DFT results

an O vacancy with added NH near the interface of monoclinic HfO2(001) on amorphous SiO2, 2.0 Å into the amorphous SiO2 from interface 1 by r2SCAN meta-GGA (remark: one site in one model; not checked against measurements) → NH binding energy (positive = bound) vs. the free radical, charge state +2 before and after 1.75 eV, NH binding energy (positive = bound) vs. the free radical, charge state +1 before and after 4.45 eV, binding energy (positive if bound) relative to a free NH radical (Fermi level at the VBM of monoclinic HfO2) 3.03 eV, binding energy (positive if bound) relative to a free NH radical (Fermi level at mid-gap of monoclinic HfO2) 4.46 eV